Q: What does r²SCAN give for rhombohedral AsLiSn in R-3m (-3% biaxial strain in the (10-10) plane)?
A: The unit-cell parameter a is 4.247 angstrom, the c-axis lattice parameter is 25.29 angstrom, the calculated density is 5.194 g cm⁻³, the average nearest-neighbor distance is 2.644 angstrom, the distance from lithium to the closest atom in its first coordination shell is 2.588 angstrom and the longest Li bond length in the first coordination shell is 2.946 angstrom.

Task: estimate the r²SCAN result for tetragonal Al4SrY in I-4m2.
Answer: unit-cell parameter a 4.368 angstrom, c-axis lattice parameter 15.63 angstrom, calculated density 3.168 g cm⁻³ and average nearest-neighbor distance 2.801 angstrom

Task: estimate the r²SCAN result for monoclinic AgS4Sn2Y in P2/m.
Answer: unit-cell parameter a 6.851 angstrom, unit cell dimension b 4.020 angstrom, c-axis lattice parameter 7.114 angstrom, calculated density 5.047 g cm⁻³, average nearest-neighbor distance 2.803 angstrom and β (conventional cell) 109.2 °

Task: estimate the r²SCAN result for cubic antiperovskite Ba3NSn.
Answer: unit-cell parameter a 5.535 angstrom, calculated density 5.335 g cm⁻³ and average nearest-neighbor distance 2.997 angstrom